First-principles data

## AgAuPt2W2 (Imma, No. 74)
r²SCAN results
avg. distance from Au to its 12 NNs: 2.888 angstrom

## AuCu4Sn (C2, No. 5)
r²SCAN results
avg. distance from Au to its 12 NNs: 2.728 angstrom
avg. distance from Cu to its 12 NNs: 2.720 angstrom

## Au3CuNi5 (Imm2, No. 44)
GGA-PBEsol results
avg. distance from Au to its 12 NNs: 2.668 angstrom